Simulation summary

Within r2SCAN, an O atom (bonded to 3 In and 1 Zn; 3.07 Å from the defect) at an O vacancy (charge 0; the missing O was bonded to 2 In, 1 Ga and 1 Zn; nearest metals Ga at 1.6 Å, In at 1.9 Å, Zn at 2.0 Å, In at 2.3 Å and In at 3.6 Å) in a-InGaZnO4 (cooling rate 270 K/ps) (remark: such values missed their lab check; a learned potential made the glass) is found to have a ¹⁷O C_Q of 3.49 MHz and a η_Q of 0.53.

Within LAK on r2SCAN geometries, an O atom (bonded to 3 In; 3.86 Å from the defect) at interstitial H (charge -1; as a hydroxyl; nearest metals Ga at 2.4 Å, In at 2.5 Å, Ga at 2.6 Å, In at 2.6 Å and In at 2.7 Å) in amorphous In-Ga-O with In:Ga = 2:1 (remark: such values missed their lab check; a learned potential made the glass; metals trap two of the electrons, and in HSE06 such forms are almost never as stable as charge +1) is found to have a ¹⁷O C_Q of -1.94 MHz.

Within r2SCAN, an O atom (bonded to 4 Zn at 1.90 to 2.03 Å) in amorphous In-Ga-Zn oxide (In:Ga:Zn = 1:3:6) (defect-free, quenched sample 4) (remark: such values missed their lab check; a learned potential made the glass) is found to have a ¹⁷O C_Q of -2.45 MHz and a η_Q of 0.65.

An O atom (bonded to 2 In and 2 Ga; to 1 In and 2 Ga without the defect; 3.54 Å from the defect) at interstitial H (charge -1; as a hydroxyl; nearest metals Ga at 2.3 Å, In at 2.4 Å, Ga at 2.6 Å, Zn at 2.6 Å and In at 2.6 Å) in amorphous In-Ga-Zn-O (In:Ga:Zn = 1:2:1) was studied in HSE06 on r2SCAN geometries (remark: such values missed their lab check; a learned potential made the glass; metals trap two of the electrons, and in HSE06 such forms are almost never as stable as charge +1; includes a lasting rearrangement of the glass), where its ¹⁷O C_Q equals -3.67 MHz.

Within r2SCAN, an O atom (bonded to 1 In, 1 Ga and 2 Zn; 3.65 Å from the defect) at an O vacancy (charge +2; the missing O was bonded to 3 In and 1 Zn; nearest metals In at 2.3 Å, In at 2.4 Å, In at 2.4 Å, Zn at 2.7 Å and Ga at 3.6 Å) in amorphous In-Ga-Zn-O (In:Ga:Zn = 4:1:1) (remark: such values missed their lab check; a learned potential made the glass; includes a lasting rearrangement of the glass) is found to have a ¹⁷O C_Q of -2.62 MHz and a η_Q of 0.59.

An O atom (neighbours Ga at 1.87 Å (which has 4 O), Zn at 2.02 Å (4 O), Zn at 2.08 Å (4 O), Zn at 2.31 Å (4 O); 2.75 Å from the defect) at an O vacancy holding one H (charge +1; as H on metal; the missing O was bonded to 2 Ga and 1 Zn; nearest metals Zn at 1.9 Å, Ga at 1.9 Å, Ga at 1.9 Å, Ga at 3.2 Å and Ga at 3.4 Å) in amorphous In-Ga-Zn-O (In:Ga:Zn = 1:1:4) was studied in LAK on r2SCAN geometries (remark: such values missed their lab check; a learned potential made the glass), where its ¹⁷O C_Q equals -3.32 MHz and its η_Q equals 0.61.

Within HSE06 on r2SCAN geometries, an O atom (neighbours Ga at 1.87 Å (which has 4 O), Ga at 1.89 Å (4 O), Ga at 1.90 Å (5 O); 2.65 Å from the defect) at an O vacancy (charge 0; the missing O was bonded to 3 Ga; nearest metals Ga at 1.5 Å, Ga at 1.6 Å, Ga at 2.5 Å, Ga at 3.3 Å and Ga at 3.3 Å) in amorphous-phase Ga2O3 (remark: such values missed their lab check; a learned potential made the glass) is found to have a ¹⁷O C_Q of 6.29 MHz and a η_Q of 0.70.

An O atom (bonded to 3 Ga; 2.60 Å from the defect) at an O vacancy holding one H (charge -1; as H on metal; the missing O was bonded to 3 Ga; nearest metals Ga at 1.5 Å, Ga at 1.7 Å, Ga at 2.1 Å, Ga at 3.2 Å and Ga at 3.4 Å) in amorphous Ga-Zn-O with Ga:Zn = 5:1 was studied in LAK on r2SCAN geometries (remark: such values missed their lab check; a learned potential made the glass; metals trap two of the electrons, and in HSE06 such forms are almost never as stable as charge +1), where its ¹⁷O C_Q equals 5.37 MHz.